{"formula": "monoclinic hafnium dioxide", "sg": "P2₁/c, No. 14", "case": "Ta_Hf–Al_Hf pair, charge -1, spin 1/2, about C1 symmetry, nucleus: Ta with 7 O at 2.02 to 2.23 Å, part of the defect and with the most spin", "xc": "PBEsol on HSE06 geometries", "remark": "transition-metal guests' couplings missed their lab check; much of the isotropic part may be the PAW potential's error; the PAW potential made test molecules' isotropic parts too large; the orbital term is left out, and may be large; the isotropic part lacks core polarization", "Fermi contact term of the ¹⁸¹Ta hyperfine coupling [MHz]": -255}
{"formula": "ordered Hf₀.₅Zr₀.₅O₂", "sg": "Pc, No. 7", "case": "Ta_Hf–La_Zr pair, polar orthorhombic phase, Hf and Zr in alternate (001) planes, charge +1, spin 1/2, about C1 symmetry, nucleus: Ta with 7 O at 1.93 to 2.24 Å, part of the defect, 5.12 Å from the atom with the most spin", "xc": "HSE06 hybrid DFT", "remark": "transition-metal guests' couplings missed their lab check; a lower, rearranged state exists; the PAW potential made test molecules' isotropic parts too large; the isotropic part lacks core polarization; in a test radical the isotropic part was over 25% off the all-electron value", "Fermi contact term of the ¹⁸¹Ta hyperfine coupling [MHz]": -1.00}